DFT (PBE) predicts that Al3PAsSb in Cm, no. 8 has a transverse acoustic velocity v_T in polycrystalline form of 3.287 km/s and an elastic Debye temperature θ_D of 373.9 K.
PET-MAD-S 1.6 (machine-learned potential) gives W2Ge3C5 in I-4m2, no. 119 an average volume per atom of 12.3 Å³ per atom.
DFT-LDA predicts that a sheet of Al2SeS has a calculated bandgap of 1.99 eV.
DFT (PBE) gives GaAlN2O8 in C2 (remark: doubtful) a hole effective mass m_h* harmonically averaged over directions of 4.088 m0.
DFT (r2SCAN) gives ordered TiSi0.5Ge0.5O4 in Immm, no. 71 (+1% biaxial strain in the (001) plane) a calculated bandgap of 1.60 eV.
In experiments on unstrained AlN (2H, P63mc), the band gap is 6.2 eV (direct). HSE06@PBE gives aluminum nitride (AlN) (+1.5% uniaxial strain along [11-20]) a calculated smallest direct gap of 5.422 eV.
MACE-MPA-0 (machine-learned potential) gives CuMgHBr2 in P2/m a lowest ω_opt(Γ) (< 0 if imaginary) of -34.10 cm-1.
PBE+D3(BJ) predicts that SbB2As3 in P-6m2, no. 187 (-2% biaxial strain in the (0001) plane) has a density of states within about 0.4 eV of the Fermi energy of 0.256 states/eV per atom, a strain-induced change in total energy of 9.737 meV/atom and a mean in-plane stress σ_∥ (positive = tensile) of -2.904 GPa.
PET-OMat-S (machine-learned potential) predicts that CuCoTi2 in P4/mmm, no. 123 (remark: without LO-TO splitting) has a highest-frequency Γ mode without LO–TO splitting of 265 cm-1.
HSE06@PBE gives InGaAl2N4 in I-4 (at 7.5 GPa) a calculated bandgap of 3.56 eV.
PBE+U predicts that ZrNiO3 in R-3, no. 148 has a largest local magnetic moment (spin contribution) of 1.790 μ_B.
DFT (PBEsol) predicts that WTiO5 in Pm, no. 6 (at 7.5 GPa) has an a-axis lattice constant of 6.058 Å, a unit cell dimension b of 3.671 Å, a cell parameter along the c axis of 7.155 Å, a mass per unit volume of 6.511 g/cm³, a mean nearest-neighbour (NN) spacing of 1.851 Å and a shortest W–neighbor distance in the first coordination shell of 1.777 Å.
PBEsol+SOC predicts that rock-salt TiN in Fm-3m has a density of states within about 0.2 eV of the Fermi energy of 0.400 states/eV per atom and a mean carrier speed at the Fermi energy of 7.358 10⁵ m/s.
SCAN gives ordered HfW0.5Mo1.5N3 in P3m1, no. 156 (-1.5% biaxial strain in the (0001) plane) a density of states within about 0.4 eV of the Fermi energy of 0.327 states/eV per atom.
PBE+D3(BJ) predicts that ReTiS4 in P-6m2, no. 187 has a ΔH_f of -0.86 eV atom⁻¹.
DFT (PBEsol) predicts that AlSc2BN4 in P3m1, no. 156 (at 8 GPa) has a calculated bandgap of 2.41 eV.
DFT-LDA gives TiSiO4 in F-43m an average volume per atom of 20.3 Å³ per atom.
MACE-MPA-0 (machine-learned potential) predicts that Pt2Co4PdCu in P2/m, no. 10 has an arithmetic mean of the Voigt and Reuss shear moduli of 88.63 GPa and a VRH-averaged elastic modulus E of 231.3 GPa.
DFT (PBEsol) gives collapsed tetragonal Ca122 a density of states within about 0.2 eV of the Fermi energy of 0.481 states/eV per atom.
DFT (PBEsol) gives Pb5S3Te2 in R-3m (+1.6% biaxial strain in the (0001) plane, other dimensions held) (remark: doubtful) a CBM effective mass of 0.12 m0.
In experiments on GaP (F-43m), the transverse speed of sound is 3.75 km/s. In experiments on GaP (zincblende, F-43m), the Debye temperature is 450 K. DFT (PBEsol) gives wurtzite gallium phosphide a transverse acoustic velocity v_T in polycrystalline form of 3.551 km/s and an elastic Debye temperature θ_D of 431.4 K.
PBE+SOC gives an isolated sheet of titanium diselenide (TiSe2) a density of states within about 0.2 eV of the Fermi energy of 0.305 states/eV per atom.
DFT (PBE) gives PtPdSi in F-43m (+3% uniaxial strain along [001]) (remark: doubtful: differences from other cells or methods may come from unequal k-meshes, smearings or other settings) a lowest ω_opt(Γ) (< 0 if imaginary) of 149.1 cm-1.
DFT (PBE) predicts that Cu2ScAlO4 in P-3m1 has a ΔH_f of -2.14 eV atom⁻¹.